Calculated properties

4H-SiC, iridium at the carbon position, 4H polytype, quasicubic carbon site, +1 charge state / PBEsol (partly with r2SCAN force constants) + T-matrix (remark: not checked against measurements; the defect's scattering is probably a little low; a weak resonance can come from the cell's size; from a small supercell, whose images affect the defect strongly) / resonant phonon-scattering frequency 2.0 THz
ZnInGaO4 (space group R3m, rhombohedral), nitrogen at the oxygen position, ordered configuration, O site (3 Ga, 1 Zn neighbors), charge state q = 0, 1 unpaired e⁻ / PBEsol (partly with r2SCAN force constants) + T-matrix (remark: not checked against measurements; leaves out scattering by the defect's spin or reorientation; the real, disordered material conducts heat much less well) / resonant phonon-scattering frequency 2.4 THz
MgO, gold at the magnesium position, charge state -1 / HSE06 (partly with r2SCAN force constants) + T-matrix (remark: not checked against measurements; the defect's scattering is probably a little low; a weak resonance can come from the cell's size) / resonant phonon-scattering frequency 1.8 THz
zinc blende Ge0.5Si0.5, calcium at the germanium position, ordered supercell, defect charge -2, Ca displaced from the lattice site after relaxation / HSE06 (partly with r2SCAN force constants) + T-matrix (remark: not checked against measurements; from a small supercell, whose images affect the defect strongly; the real, disordered material conducts heat much less well) / resonant phonon-scattering frequency 1.9 THz
Si, interstitial nickel, uncharged / r2SCAN + T-matrix (remark: not checked against measurements; rough, as an atom is too loosely held to be harmonic) / resonant phonon-scattering frequency 1.6 THz
wurtzite AlN (space group P63mc), Er on Al's site, neutral / PBEsol (partly with r2SCAN force constants) + T-matrix (remark: not checked against measurements) / resonant phonon-scattering frequency 2.8 THz
alpha-Al2O3, strontium at the aluminum position, q = -1, with off-site relaxation of the strontium atom / HSE06 (partly with r2SCAN force constants) + T-matrix (remark: not checked against measurements; the defect's scattering is probably a little low; a weak resonance can come from the cell's size) / resonant phonon-scattering frequency 3.6 THz
C (space group Fd-3m, cubic), substitutional cerium dopant, charge state +2 / r2SCAN + T-matrix (remark: not checked against measurements) / resonant phonon-scattering frequency 5.1 THz
diamond-cubic Ge (space group Fd-3m), Pb on Ge's site, neutral / HSE06 (partly with r2SCAN force constants) + T-matrix (remark: not checked against measurements) / resonant phonon-scattering frequency 1.6 THz
BN (space group F-43m), Cr on B's site, charge +1, 2 unpaired electrons / PBEsol (partly with r2SCAN force constants) + T-matrix (remark: not checked against measurements; the defect's scattering is probably a little low; a weak resonance can come from the cell's size; leaves out scattering by the defect's spin or reorientation; from a small supercell, whose images affect the defect strongly) / resonant phonon-scattering frequency 6.7 THz
zinc blende BP (space group F-43m, cubic), interstitial arsenic, charge state -1 / PBEsol (partly with r2SCAN force constants) + T-matrix (remark: not checked against measurements; from a small supercell, whose images affect the defect strongly) / resonant phonon-scattering frequency 3.8 THz
cubic BAs (space group F-43m, cubic), iron at the boron position, charge state +1 / r2SCAN + T-matrix (remark: not checked against measurements) / resonant phonon-scattering frequency 3.7 THz
zinc-blende GaAs (space group F-43m), Sr on Ga's site, charge -1, Sr relaxed off the site / PBEsol (partly with r2SCAN force constants) + T-matrix (remark: not checked against measurements; the defect's scattering is probably a little low; a weak resonance can come from the cell's size; from a small supercell, whose images affect the defect strongly; rough, as an atom is too loosely held to be harmonic) / resonant phonon-scattering frequency 0.90 THz
zinc blende AlP (space group F-43m, cubic), zinc at the aluminum position, charge state -1 / r2SCAN + T-matrix (remark: not checked against measurements; the defect's scattering is probably a little low; a weak resonance can come from the cell's size) / resonant phonon-scattering frequency 2.9 THz